{"compound": "ordered Cs0.5Rb0.5InBr3", "space_group": "Cm", "method": "r2SCAN+rVV10", "remark": "doubtful: it includes the strain energy of another functional's geometry", "formation energy [eV atom⁻¹]": -1.55}